a shorted capacitor of polar (Pca21) Hf0.5Zr0.5O2 (001) between W(110) electrodes, 8 cation planes thick, ordered alloy, bcc W strained to fit the film, abrupt single-domain model, polarization counted from cubic fluorite, with Ti in place of the metal of the electrode's first plane at its top interface, polarized away from the top interface by r2SCAN+rVV10 (remark: not checked against measurements) -> shift of the top interface's electron barrier from the unmodified interface's -0.40 eV